Simulation summary

Task: estimate the DFT (PBEsol) result for Sr2ZrNbO6 (space group P4/mmm).
Answer: enthalpy of formation -3.15 eV per atom

Task: estimate the r2SCAN meta-GGA result for CdHgSe2 (space group P-4m2) (remark: doubtful: it includes the strain energy of another functional's geometry).
Answer: relative energy E_rel (reference: P3m1 structure) -0.76 meV per atom

Q: What does r2SCAN meta-GGA give for ordered HgS0.5Se0.5 (space group R3m, rhombohedral)?
A: The lowest zone-center optical phonon frequency (negative if imaginary) is 19.00 cm-1.

Q: What does PBE0 give for Li4HfCO6 (space group C2)?
A: The calculated band gap is 7.02 eV.

Q: What does r2SCAN+rVV10 give for ordered Sr2AlTa0.5Nb0.5O6 (space group I4/mmm, tetragonal) (remark: doubtful)?
A: The hole effective mass (harmonic mean over directions) is 1.365 mₑ.

Q: What does r2SCAN meta-GGA give for LiCaZn2 (space group F-43m, cubic) (remark: doubtful: it includes the strain energy of another functional's geometry)?
A: The enthalpy of formation is -0.14 eV per atom.

Q: What does r2SCAN meta-GGA give for body-centered cubic Na?
A: The D(E) averaged from about 0.2 eV below to about 0.2 eV above E_F is 0.442 states/eV per atom and the ⟨v_F⟩ is 11.21 10⁵ m/s.

Task: estimate the DFT (PBE) result for LiTaO3 (space group C2/c, monoclinic) (-1% biaxial strain in the (100) plane).
Answer: a-axis length 5.648 Å, length of lattice vector b 8.784 Å, lattice parameter c 9.883 Å, calculated density 6.403 g/cm³, mean nearest-neighbor separation 1.969 Å and shortest bond length from Li to its first coordination sphere 1.990 Å
As measured, unstrained LiTaO3 (R3c) has a density of 7.458 g/cm³ (single crystal, near-stoichiometric composition).